r²SCAN run on Hf3AlN (#63) finished: elastic shear modulus = 108 GPa, modulus of elasticity in tension = 264 GPa [lab value: Hf3AlN (phase not stated): shear modulus = 100 GPa (ceramic), Young's modulus = 246 GPa (ceramic)]
r2SCAN+rVV10 run on Ti4Zn2N (#227) finished: elastic shear modulus = 73 GPa, modulus of elasticity in tension = 191 GPa